DFT results

gas-phase abstraction SiH(N(CH3)2)3 + OH → SiH(N(CH2)(CH3))(N(CH3)2)2 + H2O
functional: collision theory for hard spheres 5 Å across
remark: not checked against measurements; no saddle was found, and the real rate may be far lower
log10 of the upper-bound bimolecular rate constant in cm³/(molecule·s) at 100 °C (high-pressure limit): -9.2
log10 of the upper-bound bimolecular rate constant in cm³/(molecule·s) at 200 °C (high-pressure limit): -9.2
log10 of the upper-bound bimolecular rate constant in cm³/(molecule·s) at 300 °C (high-pressure limit): -9.2
log10 of the upper-bound bimolecular rate constant in cm³/(molecule·s) at 400 °C (high-pressure limit): -9.1